Calculated properties

We ran a collision-limit estimate on CCSD(T)//PBE0-D3(BJ) on the gas-phase reaction GaEt3(NMe3) → GaEt3 + NMe3 (remark: not checked against measurements) and found that its log10 of an upper bound on the high-pressure rate constant in s⁻¹ (200 °C) is 8.7, its log10 of an upper bound on the high-pressure rate constant in s⁻¹ (300 °C) is 10.4 and its log10 of an upper bound on the high-pressure rate constant in s⁻¹ (400 °C) is 11.5. When the reaction CCC(C)CCHC(C)O* → CCC(C)CCHCO* + C* on Ru(10-11) is calculated with harmonic transition-state theory on rev-vdW-DF2 (remark: this method missed its lab check on barriers), the log10 of the forward rate constant in s⁻¹ (200 °C) is 4.3, the log10 of the forward rate constant in s⁻¹ (300 °C) is 5.9, the log10 of the forward rate constant in s⁻¹ (400 °C) is 7.0 and the log10 of the backward rate constant in s⁻¹ (300 °C, per site at unit coverages) is 1.0. We ran rev-vdW-DF2 on a 5-layer stack of BN in Ab Ba Cb Ba Ab stacking (sites lettered from the bottom, anions in capitals) (remark: not checked against measurements) and found that its spacing between the facing atomic planes of layers 1 and 2 (from the bottom) is 3.289 Å, its spacing between the facing atomic planes of layers 2 and 3 (from the bottom) is 3.259 Å, its spacing between the facing atomic planes of layers 3 and 4 (from the bottom) is 3.259 Å and its spacing between the facing atomic planes of layers 4 and 5 (from the bottom) is 3.289 Å. We ran r2SCAN meta-GGA on the vacancy–B complex (V(Si)–B(Si)) in 4H-silicon carbide (space group P63mc, no. 186) (in the lowest form on its migration path) (remark: a rival form or path lies close; the pair may not be bound; not checked against measurements) and found that its relaxation volume (charge -2, Fermi level at the valence band top) is -3.4 Å³ and its relaxation volume (charge -2, Fermi level at the conduction band bottom) is -4.1 Å³. We ran ωB97M-V//r²SCAN+rVV10 on the etch step (*O)(*Si)(*SiH)SiH + H2O2(g) → (*O)(*Si)SiH(OH) + *SiH(OH) (H2O2 breaking the Si-Si dimer bond; O inserted in one of its back bonds) on Si(100)-(2×1), with one H on each dimer atom (1.18 nm² cell) (remark: not checked against measurements) and found that its reaction energy (from the separated reactants to the product) is -5.84 eV. When CH2NH(ads) → CH2(ads) + NH(ads) on ZrSi2(021) (Si termination, axis order c < a < b) is calculated with harmonic transition-state theory on optB88-vdW//rev-vdW-DF2 (remark: the same calculation in rev-vdW-DF2 missed its lab check on barriers), the log10 of the forward rate constant in s⁻¹ (200 °C) is 5.3, the log10 of the forward rate constant in s⁻¹ (300 °C) is 6.7, the log10 of the forward rate constant in s⁻¹ (400 °C) is 7.8, the log10 of the backward rate constant in s⁻¹ (300 °C, per site at unit coverages) is -3.8 and the log10 of the reaction probability per collision from the gas (300 °C) is 0.0. We ran optB88-vdW//r²SCAN+rVV10 on (2,4-dimethylpentadienyl)(ethylcyclopentadienyl)ruthenium adsorbed on a full inhibitor layer of 3-hexyne (bound by hexyne → C6H9* + ½ H2; 2.8 per nm²), less one molecule per cell, on bare TiN(100) surface (1.78 nm² cell) (remark: not checked against measurements; its electronic state is in doubt) and found that its molecular adsorption energy (negative if bound) is -1.18 eV. When C at the Σ5 (310)[001] symmetric tilt grain boundary in fcc Rh (one solute atom per 0.91 nm²) is calculated with r2SCAN meta-GGA (remark: this method missed its lab check), the segregation energy from an interstitial site in bulk Rh (negative if bound) (most stable site) is -0.87 eV. When Al(CH3CH(CH2)CH3)Cl adsorbed on Al/Ni-terminated NiAl(110) is calculated with optB88-vdW//rev-vdW-DF2 (remark: the same calculation in rev-vdW-DF2 missed its lab check), the formation energy (against Al(s), CH4(g), HCl(g) and H2(g)) is -0.20 eV. We ran optB88-vdW//rev-vdW-DF2 on the titanium monosilicide(111) surface (space group Pnma, no. 62) (outer planes as cut: Si/Ti/Si/Ti at depths of 0.0/0.6/0.8/1.0 Å, axes: 6.5 × 3.6 × 5.0 Å) (remark: not checked against measurements) and found that its work function is 4.60 eV. When GeBrI⁺ formation from gas-phase GeBr2I (e⁻ + GeBr2I → GeBrI⁺ + Br + 2e⁻) is calculated with r²SCAN-D4//ωB97X-D3(BJ) (remark: not checked against measurements), the thermochemical threshold energy at 0 K is 10.91 eV. When Ta_4 on clean tetragonal W2N(001) (β-Mo2N structure) (unreacted with the surface) is calculated with RPBE (remark: the same calculation in r2SCAN+rVV10 missed its lab check; rests on an intact structure that is metastable against reacting with the surface; the surface is metastable, as it has a lower form), the energy of the heaped or upright form less the flat-lying form is 2.19 eV. When the reaction [In(NH3)3(H2O)3]³⁺ + NH3 ⇌ [In(NH3)4(H2O)2]³⁺ + H2O in aqueous solution is calculated with ωB97M-V/SMD//B3LYP-D4 with 12 explicit outer waters (remark: this method missed its lab check; the method's mean absolute error on like measurements is 1.8 log units), the log10 of the binding constant at 25 °C is 5.4 and the standard Gibbs energy of reaction at 25 °C is -30.9 kJ/mol. When an isolated Lu⁰–Hf⁰ atom pair (lowest electronic state found, relative to the separate atoms) is calculated with scalar-relativistic LDA (remark: not checked against measurements; lacks spin-orbit coupling, which matters here), the interaction energy (1.8 Å apart) is 3.753 eV, the interaction energy (2 Å apart) is 0.017 eV, the interaction energy (2.2 Å apart) is -1.530 eV and the interaction energy (2.4 Å apart) is -2.093 eV. We ran harmonic transition-state theory on rev-vdW-DF2 on the reaction Ta(CH3)* → Ta(CH2)* + H* on Al-terminated Al3Ta(110) (remark: this method missed its lab check on barriers; the barrier may be too low, as DFT didn't follow the whole path) and found that its log10 of the forward rate constant in s⁻¹ (200 °C) is 6.3, its log10 of the forward rate constant in s⁻¹ (300 °C) is 7.4, its log10 of the forward rate constant in s⁻¹ (400 °C) is 8.1 and its log10 of the backward rate constant in s⁻¹ (300 °C, per site at unit coverages) is 10.0. When the reaction [C5H7O2]* + WF6 → F* + [C5H7O2]WF5 at a full inhibitor layer of acetylacetone (enol) (bound by Hacac + NH2* → C5H7O2* + NH3; 3.4 per nm²) on amorphous Si3N4 surface with 4.3 NH2 nm⁻² and 4.3 NH nm⁻² (1.16 nm² cell, gas at 10 Pa) is calculated with transition-state theory on rev-vdW-DF2//r²SCAN+rVV10 (remark: not checked against measurements; a higher saddle may lie on the way; an unconfirmed saddle; its edge-sharing tetrahedra may be unusually reactive; its electronic state is in doubt; one patch of a glass that a learned potential made; the slab has a lower form; with estimated vibrations), the log10 of the net rate per site in s⁻¹, ignoring competing reactions (250 °C) is -27.4, the log10 of the net rate per site in s⁻¹, ignoring competing reactions (400 °C) is -21.1 and the log10 of the net rate per site in s⁻¹, ignoring competing reactions (550 °C) is -17.0. We ran r²SCAN+rVV10 on a shorted capacitor of polar (Pca21) Hf0.5Zr0.5O2 (111) between Co(0001) electrodes (6 cation planes thick, ordered alloy, hcp Co strained to fit the film, abrupt single-domain model, polarization counted from cubic fluorite) (remark: the same calculation in HSE06 missed its lab check) and found that its electron barrier (interface that the polarization points away from) is 1.55 eV, its electron barrier (interface that the polarization points toward) is 1.54 eV, its hole barrier (interface that the polarization points away from) is 3.04 eV and its hole barrier (interface that the polarization points toward) is 3.06 eV. When the reaction Ga-O + H2 → Ga-H + H-O of one molecule with one Ga-O bond in amorphous InGaZnO4 (at one 1.84 Å bond picked for a low product, with the attacked Ga bonded to 4 O, and the leaving O to 2 Ga and 1 Zn at angles of 89° and 96° to the bond) is calculated with PBE0-D3(BJ) on r²SCAN+rVV10 geometries (remark: the same calculation in r2SCAN+rVV10 missed its lab check on reaction energies; a learned potential made the glass; other bonds change too; the search is unsure in glasses with a metal; reducing the cations instead may be far more favourable), the reaction energy (from the free gas and the empty glass, negative if favourable) is -0.27 eV. When the Σ = 3 (552)_1/(112)_2 asymmetrical [1-10] tilt boundary in b.c.c. tungsten is calculated with r²SCAN + Landauer transport (remark: this method missed its lab check; may not be converged), the specific resistance is 1.55 fΩ m², the mean electron reflection probability (incident from the (552) grain) is 56.1 %, the mean electron reflection probability (incident from the (112) grain) is 56.5 % and the Landauer conductance per area is 0.3632 ×10¹⁵ S/m². When a Cl atom (bonded to 3 Co of the surface) of reacted ClF3 (split into Cl (on Co) and 3 × F (on Co)) on clean Co(0001) (coverage 1.19 per nm²) is calculated with r²SCAN on r²SCAN+rVV10 geometries (remark: other products may be lower), the Bader charge of Cl (ground state) is -0.51 e, the Bader charge of Cl (with the core hole, counting its charge) is -0.02 e and the adsorbate's gain of Bader electrons with the core hole (which overstates the charge transfer) is 0.55. We ran ωB97M-V//ωB97X-D3(BJ) on gaseous Se(SiMe3)F (name: fluoro(trimethylsilyl)selenium) and found that its Se 4p share of the extra electron's orbital in the rearranged anion is 95 % and its root-mean-square radius of the extra electron's orbital in the rearranged anion is 1.6 Å. When the aqueous equilibrium [GeF5(OH)]²⁻ + HF ⇌ [GeF6]²⁻ + H2O is calculated with PBE0-D3(BJ)/SMD//B3LYP-D4 with no outer waters (remark: not checked against measurements, and ωB97M-V/SMD's mean absolute error on binding constants is 8.1 log units), the log10 of the equilibrium constant at 25 °C is 8.4. We ran HSE06-D3(BJ)//r²SCAN+rVV10 on the ligand transfer F* + AlCl3 → Cl* + AlFCl2, which hands Cl to a top Al atom (originally bonded to 5 F) on α-AlF3(01-12) at its fivefold site (1.92 nm² cell) (remark: r2SCAN+rVV10 missed its lab check on barriers; no saddle was found; the ligand ends on another atom) and found that its activation barrier (from the adsorbed state) is 2.80 eV. We ran HSE06 hybrid DFT on the F–F complex (F(i)–F(O)) in quartz (silica) (space group P3221, no. 154) (charge -1, spin 1/2, about C1 symmetry, nucleus: Si with 3 O at 1.63 to 1.65 Å, with the most spin) (remark: this charge is never the stable one; the isotropic part lacks core polarization) and found that its principal ²⁹Si hyperfine value (smallest in size) is -1196 MHz, its principal ²⁹Si hyperfine value (middle in size) is -1200 MHz and its principal ²⁹Si hyperfine value (largest in size) is -1360 MHz.